DFT results

With RPA@r2SCAN, we obtain for PtTiSSe3 [P3m1] an E_f of -0.81 eV/atom.